Computed values

Calculations on CoAlGe (P4/nmm, No. 129) with r2SCAN yield a lowest optical phonon at the zone centre (negative if imaginary) of 147.1 cm⁻¹.
With AM05, we obtain for CsCl3 (R-3m) a mean electronic relative permittivity of 3.259, a long-wavelength refractive index (mean over directions) of 1.805 and a birefringence (extraordinary less ordinary index) of 0.628.
With PBEsol, we obtain for SnTe₂ (Pnnm, No. 58) a volume of 33.4 Å³/atom.
With r2SCAN, we obtain for V5Mo (P-3m1) (+1.2% biaxial strain in the (0001) plane) (remark: without LO-TO splitting) a highest zone-center phonon of 287 cm-1.
Calculations on ZrTi2Ru (P4mm) with PBEsol yield a bulk modulus of 144 GPa.
With PBEsol, we obtain for NbV₅ (Cmmm, No. 65) a volume of 13.8 Å³/atom.
With LDA, we obtain for Cs₃AuSeS (R3c, No. 161) a volume of 38.5 Å³/atom.
With SG4, we obtain for Be2Zn2TeS3 (Pm) a formation energy of -0.68 eV/atom.
With r2SCAN, we obtain for Cu₂HgPbS₄ (I4̄2m, No. 121) a density of states within about 0.2 eV of the Fermi level of 0.247 states/eV per atom.
Calculations on YScInN₃ (Imm2, No. 44) (-1.5% (001) biaxial strain) with PBEsol on HSE06 bands with spin–orbit coupling yield an electron mobility at 300 K (mean over directions) of 255.3 cm²/(V s), an electron mobility at 300 K (in the strained plane, on average) of 181.0 cm²/(V s), an electron mobility at 300 K (normal to the strained plane) of 403.9 cm²/(V s), a hole mobility at 300 K (mean over directions) of 92.10 cm²/(V s), a hole mobility at 300 K (in the strained plane, on average) of 101.8 cm²/(V s) and a hole mobility at 300 K (normal to the strained plane) of 72.76 cm²/(V s).
Calculations on AgGaP₂Se₄S₂ (C2, No. 5) with LDA yield a formation energy of -0.26 eV/atom.
With PBEsol, we obtain for SrCaCdS3 (C2/c) a formation energy of -1.63 eV/atom.